First-principles data

## WTi4C5 (tungsten titanium carbide) (P-6m2)
DFT-LDA results
N(E) within ~0.2 eV of EF: 0.449 states/eV per atom

## Ta-In compound Ta8In (I4/mmm)
r²SCAN results
ρ: 15.65 g/cm^3
mean nearest-neighbour distance: 2.837 Å
lattice parameter along the a axis: 9.861 Å
c-axis lattice parameter: 3.410 Å
⟨d⟩ from the In site to its 8 NNs: 2.935 Å